DFT results

crystal, symmetry, case, functional, remark, result
InTaN2, P63/mmc, -, r2SCAN, -, net magnetization 0.0 μ_B/atom
Ba4CaLaFe6O16, P4/mmm, -, r2SCAN+U, -, "highest magnetic moment on any atom 3.75 μB; μ_0M_s 0.00 T; absolute spin polarisation at the Fermi level 0.00 %; lowest energy among non-FM spin configurations, referenced to FM -135 meV per magnetic atom"
CsBa3Cu3P3, R3m, -, r2SCAN+rVV10, -, formation enthalpy -0.7 eV/atom
Nb6BiTe, P4/nmm, -, r2SCAN, -, formation enthalpy -0.1 eV/atom
TiAl4C4, P-3m1, neutral aluminum vacancy, r2SCAN, -, change in net magnetic moment per vacancy 0.00 μB
RbNaO, R-3m, -, r2SCAN+rVV10, -, compression modulus 20 GPa
C15b ZrNi5, -, -, r2SCAN, -, "signed spin polarisation of the current (majority +, minority −) 17 %; ωp,min over all directions 2.67 eV; maximum directional plasma frequency ωp,max 2.67 eV; product of bulk resistivity and electron mean free path 18.6 10⁻¹⁶ Ω m²; (ρλ)_min (best transport axis) 18.6 10⁻¹⁶ Ω m²; worst-axis ρλ product 18.6 10⁻¹⁶ Ω m²"
CdSi2As3I, Ama2, -, r2SCAN+rVV10, -, average volume per atom 24 Å^3/atom
GdGe17Si6O47F, P1, -, r2SCAN, -, computed band-gap energy 3.7 eV
La2IrTa3O12, P-1, -, r2SCANh, -, formation enthalpy -3.0 eV/atom
Sr2AuReO6, P21/c, -, HSE06, -, computed direct band gap 3.16 eV; computed Eg (with SOC) 2.95 eV
BeInAl2AsTeSe3, P1, -, r2SCAN, -, formation enthalpy -0.7 eV/atom
Li2Mo3S4, P-1, -, HSE06, -, computed direct band gap 2.17 eV; computed Eg (with SOC) 2.10 eV
SiAsSe (100) surface, Pnna, against: water, "HSE06, as a correction to r2SCAN+rVV10", -, IP (HSE06) 5.92 eV; HSE06 electron affinity 3.19 eV
Zr8Ge2C7, R-3m, -, r2SCAN, -, average volume per atom 14 Å^3/atom
HfSb2 (hafnium diantimonide), I4/mcm, -, r2SCAN+rVV10, -, net magnetization 0.0 μ_B/atom
Ba2Cu2Ga (010) surface, Immm, -, PBEsol, -, WF 2.3 eV
Ba2NbSi2, Ibam, -, r2SCAN+rVV10, -, average volume per atom 32 Å^3/atom
CaRhAl (201) surface, Pnma, -, r2SCAN, -, WF 3.4 eV
Mn5B2As, I4/mcm, -, r2SCAN, -, formation enthalpy -0.3 eV/atom
VCoPo, F-43m, -, r2SCAN, -, average volume per atom 19 Å^3/atom
Os2VAl, Fm-3m, (110) surface, r2SCAN, -, WF 4.9 eV
RbHf2N3, I4/mmm, (101) surface, r2SCAN, may be polar, specific surface energy 1.5 J/m2
Nd32RhBi15Sb16, Pm-3m, -, r2SCAN, -, compression modulus 58 GPa